First-principles data

crystal	space group	case	functional	remark	result
BiInRb2I6	R3	-	PBEsol	-	mean electron effective mass 0.22 m_e
ordered Ta0.1Nb0.9	P4/mmm	-1% (001) biaxial strain	rMS-RPBEl	doubtful: the k-mesh, or the interpolation on it, may be too coarse	density of states within about 0.2 eV of the Fermi level 1.532 states/eV per atom
SnRhZrLi	F-43m	-	HSE06	doubtful	hole mass (harmonic mean over directions) 0.624 m_e
Ni6PdW	P4/mmm	-	EAM (force field)	-	elastic constant C44 109.4 GPa; Poisson's ratio (Hill average) 0.386; longitudinal speed of sound in a polycrystal 4.625 km/s; transverse speed of sound in a polycrystal 1.996 km/s; elastic Debye temperature 294.4 K
BaCeCo2O6	P4/mmm	-	SevenNet-l3i5 (machine-learned potential)	-	volume 11.8 Å³/atom
BaGe7P12	R-3	+2% biaxial strain in the (0001) plane	MACE-MPA-0 (machine-learned potential)	-	energy relative to the unstrained cell 5.383 meV/atom; mean in-plane stress, positive in tension 1.874 GPa
SnCo2Pt5	I4/mmm	-	LDA	-	density of states within about 0.2 eV of the Fermi level 0.944 states/eV per atom; spin polarisation near the Fermi level -52.87 %; largest spin moment on one atom 1.784 μB
In6Cr6P2N	C2/m	-	r2SCAN	-	formation energy -0.11 eV/atom
Al5Ni2RuTi2	P4/mmm	-	vdW-DF2	-	density of states within about 0.2 eV of the Fermi level 0.620 states/eV per atom
CuCrNb4B4	P4/m	-	PBEsol	-	density of states within about 0.2 eV of the Fermi level 0.242 states/eV per atom; shear modulus (Hill average) 177.6 GPa; Young's modulus (Hill average) 435.5 GPa; elastic constant C11 451.1 GPa; elastic constant C12 160.1 GPa; elastic constant C13 177.5 GPa
BiVTi2Zr4	Amm2	-	HSE06	-	volume 20.5 Å³/atom
CoZn	P4/mmm	-	vdW-DF-cx+SOC	doubtful	net magnetic moment 0.54 μB/atom
C6H4N2Se	P2_1/c	at 6 gigapascals	rVV10	-	lowest optical phonon at the zone centre (negative if imaginary) 43.68 cm⁻¹
BiBaSbB2O7	R3	-	SCAN	doubtful: it includes the strain energy of another functional's geometry	formation energy -2.25 eV/atom
NbTeSe	P-3m1	-	rVV10	-	computed band gap 0.00 eV
ordered Al0.5Ga0.5P0.25As0.75	F-43m	-	HSE06	-	computed smallest direct gap 2.002 eV